Calculated properties

At the rSCAN level, Zn4Sn4SbP7 in P1 (remark: doubtful: it includes the strain energy of another functional's geometry) shows an enthalpy of mixing ΔH_mix from the I-42d end members ZnSnSb2 and ZnSnP2 of 25.22 meV/atom.